DFT results

Formula & Space group & Case & Theory & Remark & Result \\
\hline
GaAs:Ge (F-43m, N_Ge = 6.9×10²⁰ cm⁻³, 3.12% of Ga sites) & - & periodic dopants in charge state q = 0, undoped lattice parameters from r2SCAN, w/o SOC & TASK on r2SCAN geometries & not checked against measurements; its carriers are neither clearly free nor bound; the conduction band edge is ill-defined & shift on doping of the lowest level into which the conduction band edge splits -0.317 eV; spectral weight of the lowest level into which the conduction band edge splits 49 %; shift on doping of the second-lowest level into which the conduction band edge splits 0.086 eV; spectral weight of the second-lowest level into which the conduction band edge splits 48 % \\
underdense amorphous InGaZnO$_{4}$ of density 5.24 g/cm³ & - & O atom (bonded to 1 In, 1 Ga and 1 Zn; 3.36 Å from the defect) at interstitial H (charge +1; as a hydroxyl; nearest metals Ga at 2.4 Å, Ga at 2.5 Å, Ga at 2.5 Å, Ga at 2.6 Å and Zn at 2.8 Å) & HSE06 on r2SCAN geometries & such values missed their lab check; a learned potential made the glass; the sign means little, as η is near 1 & quadrupole coupling C_Q of ¹⁷O 4.36 MHz \\
Ru$_{7}$B$_{3}$ & P6$_{3}$mc, No. 186 & after r2SCAN structural relaxation & LAK & - & ballistic conductance per area (across the (0001) plane) 0.557 ×10¹⁵ S/m²; ballistic conductance per area (across the (10-10) plane) 0.442 ×10¹⁵ S/m²; ballistic conductance per area (across the (11-20) plane) 0.444 ×10¹⁵ S/m²; ballistic conductance per area (across the (10-11) plane) 0.541 ×10¹⁵ S/m² \\
layer of adsorbed CH$_{3}$ on silicon-terminated CoSi$_{2}$ (111) & - & supercell area of 1.12 nm² & optB88-vdW//rev-vdW-DF2 & not checked against measurements & mean adsorption energy per adsorbate (negative if bound) (0.9 per nm²) -2.32 eV \\